First-principles data

nitrided Si(001)/SiO₂ stack, mean line of the regular Si atoms inside the amorphous SiO2 in a stack by r2SCAN ΔSCF on HSE06 geometries (remark: one small model of the interface; the frozen core made Si's shifts 12% too large in test molecules; includes this model's interface dipole) -> core-level shift (CLS) of Si 2p from its mean binding energy at interior sites of the silicon layer 4.15 eV
non-crystalline In–Ga–Zn oxide with [In]:[Ga]:[Zn] = 1:3:6, Zn atom (neighbours O at 1.93, 1.95, 2.01 and 2.07 Å; nearest metal Zn at 3.09 Å; 4.46 Å from the defect) at an O vacancy (charge +1; the missing O was bonded to 1 In, 1 Ga and 2 Zn; nearest metals Ga at 1.8 Å, In at 2.0 Å, Zn at 2.1 Å, Zn at 2.1 Å and Zn at 3.5 Å) by HSE06 on r2SCAN geometries (remark: a learned potential made the glass; this form is never the stable one in HSE06) -> N_s↑ − N_s↓ in the atom's PAW sphere 0.003 electrons, p-orbital spin population in the atom's PAW sphere 0.004 electrons, on-site d spin population (PAW sphere) 0.001 electrons